First-principles data

Compound  Symmetry  System  Theory  Remark  Result
amorphous multicomponent oxide with In, Ga and Zn cations in a mole ratio of 1:1:4  -  O atom (neighbours Zn at 1.95 Å (which has 4 O), Zn at 2.04 Å (3 O), Zn at 2.05 Å (4 O), In at 2.14 Å (5 O); 2.53 Å from the defect) at an O vacancy holding one H (charge +1; as H on metal; the missing O was bonded to 1 In and 3 Zn; nearest metals Zn at 1.8 Å, Zn at 1.8 Å, Zn at 2.0 Å, In at 2.4 Å and Ga at 3.6 Å)  HSE06 ΔSCF on r2SCAN geometries  not checked against measurements; a learned potential made the glass; without the cell's charged background, about 0.2 eV higher per unit of positive charge  O 1s binding energy relative to the average for oxygen in the defect-free film 0.32 eV
monoclinic HfO2  P21/c, monoclinic  complex formed by a substitutional calcium impurity at the hafnium site and a substitutional nitrogen impurity at the oxygen site, charge +3, on the O site with 3 Hf at 2.04 to 2.14 Å, atom: O with 1 N at 1.40 Å, 2 Hf at 2.21 to 2.44 Å and 1 Ca at 2.43 Å, 1.4 Å from the defect  HSE06 ΔSCF on r2SCAN geometries  such values missed their lab check  O 1s core-level shift relative to the same site in the perfect crystal 3.42 eV; O 1s XPS chemical shift vs. the mean of all oxygen sites in the defect-free crystal 3.16 eV
amorphous InGaZn4O7 capped with amorphous HfO2  -  O atom (bonded to 2 Zn at 1.92 to 2.12 Å and 1 In at 2.12 Å; 5.1 Å from the defect's centre; 2.5 Å into the amorphous InGaZn4O7 from the interface) at N on O's site with added H (charge 0; 6.8 Å into the amorphous InGaZn4O7 from the interface) in a stack  r2SCAN ΔSCF on HSE06 geometries  atoms' shifts narrowly missed their lab check; one small model of the interface  O 1s CLS vs. mean BE inside defect-free a-InGaZn4O7 -0.44 eV
amorphous oxide of In and Ga in the atomic ratio 1:2  -  O atom (of a hydroxyl; neighbours Ga at 1.96 Å (which has 5 O), In at 2.17 Å (4 O); H at 0.978 Å; 0.98 Å from the defect) at interstitial H (charge -1; as a hydroxyl; nearest metals Ga at 2.4 Å, In at 2.8 Å, Ga at 2.9 Å, Ga at 3.1 Å and Ga at 3.4 Å)  LAK ΔSCF on r2SCAN geometries  a learned potential made the glass; metals trap two of the electrons, and in HSE06 such forms are almost never as stable as charge +1; without the cell's charged background, about 0.2 eV higher per unit of positive charge  O 1s binding energy relative to the average for oxygen in the defect-free film 0.89 eV